formula  space group  theory  remark  formation energy [eV per atom]
Al1 Cr5 Ti6  Immm  MS-PBEl  doubtful: it includes the strain energy of another functional's geometry  0.03
Cu2 Ge1 Se8 Si1 Tl2  C2  PBEsol  -  -0.25
C1 Ga1 Hf3  Pm-3m  TPSS  -  -0.56
Ca1 La2 Se3  P-3m1  HSE06  doubtful: it includes the strain energy of another functional's geometry  -2.20
B1 Co6 Ge2  P-62m  r²SCAN  doubtful  -0.06
C1 Hf6 O2  P-31m  LDA  -  -1.58
InCdGaF6  P312  PET-MAD-S 1.6 (machine-learned potential)  -  -2.52
Ga3 Hf2  P-1  PBEsol  doubtful: it relaxed to a cell whose proportions differ from the given one's by over 8%  -0.36